Simulation summary

BiCsLi4RbSb [Pmm2, orthorhombic] (at a pressure of 2 GPa) was studied in PET-OMat-S (machine-learned potential), where its lowest zone-centre optic mode frequency (negative when imaginary) equals 40.02 cm⁻¹.
Within PET-OMAD-S (machine-learned potential), ordered Ba1.5Sr0.5Ag2S3 [Cm, monoclinic] is found to have a lowest zone-centre optic mode frequency (negative when imaginary) of 41.82 cm⁻¹.
GdO4Sb [P2/c, monoclinic] was studied in CHGNet 0.3.0 (machine-learned potential), where its lowest zone-centre optic mode frequency (negative when imaginary) equals 85.88 cm⁻¹.
ordered LiHgP0.5Sb0.5 [R3m, rhombohedral] (uniaxial strain ∥ [1-100]: -0.5%) was studied in DFT (r2SCAN), where its lowest zone-centre optic mode frequency (negative when imaginary) equals 27.33 cm⁻¹.
ordered Cs0.5Rb0.5InI3 [Cm, monoclinic] (in the CsRbIn2Br6 lattice) was studied in DFT (r2SCAN), where its lowest zone-centre optic mode frequency (negative when imaginary) equals 22.76 cm⁻¹, its average high-frequency dielectric constant equals 3.974 and its long-wavelength index of refraction (isotropic average) equals 1.994.
Ge2InO7Sc [C2, monoclinic] was studied in DFT (PBEsol), where its lowest zone-centre optic mode frequency (negative when imaginary) equals 13.56 cm⁻¹, its average high-frequency dielectric constant equals 3.937 and its long-wavelength index of refraction (isotropic average) equals 1.984.
Within DFT (r2SCAN), Au3Li [P4/mmm, tetragonal] is found to have a lowest zone-centre optic mode frequency (negative when imaginary) of 40.79 cm⁻¹, a phonon-limited basal-plane resistivity at 300 K of 3.662 μΩ-cm, an e-ph resistivity at 300 K (I ∥ c) of 11.58 μΩ-cm, a total EPC strength λ of 0.309 and an electron mean free path λ (300 K) of 21.76 nm.
Within Vashishta (force field), O2Si [P6_322, hexagonal] is found to have a lowest zone-centre optic mode frequency (negative when imaginary) of -95.91 cm⁻¹.